Simulation summary

inverse Heusler Mn2CoGa (space group F-43m), In substituting for Mn (next to 4 Co and 4 Mn), 1 in 16 by PBEsol+DMFT => maximum PM-phase persistent d-shell moment 2.705 μ_B, largest unscreened (instantaneous) d-shell local moment 3.067 μ_B